Calculated properties

Calculations on Gd₂CN₂O₂ (P-3m1) (under biaxial strain of +0.75% in the (0001) plane) with MS1 yield a magnetic moment per atom of 2.00 μB per atom.

Calculations on Mn₅ZnGa₄ (P4/mmm) (under biaxial strain of +1.6% in the (001) plane) with SevenNet-0 (machine-learned potential) yield an atomic volume of 13.6 A^3/atom.

With GGA-PBEsol, we obtain for ZrHf₃Si₃Ge (Pm) an atomic volume of 17.1 A^3/atom.

Calculations on NiCuAl₂ (P4/mmm) with GGA-PBEsol yield a crystallographic density Dx of 5.962 g/cm^3, a nearest-neighbor distance averaged over all atoms of 2.498 Å, a lattice parameter along the a axis of 2.882 Å, a lattice parameter c of 5.908 Å and an average of the 14 shortest interatomic distances from the Ni site of 2.661 Å.

Calculations on Sn₂Ge₅Se₇ (R-3m) (under biaxial strain of -3% in the (0001) plane) with MACE-MPA-0 (machine-learned potential) yield a total energy per atom referenced to zero strain of 9.195 meV per atom and a ⟨σ∥⟩ (tension positive) of -2.059 GPa.

With r²SCAN, we obtain for CrAsS₄ (C2/m) (starting from the C2 structure) a largest local spin magnetic moment μ_spin of 2.823 μ_B.

Calculations on Zr₃SeTe₅ (P3m1) with MACE-MPA-0 (machine-learned potential) (remark: doubtful: it includes the strain energy of another functional's geometry) yield an enthalpy of formation of -0.97 eV atom⁻¹.

With LDA, we obtain for AgF₂H (R-3m) an enthalpy of formation of -1.37 eV atom⁻¹.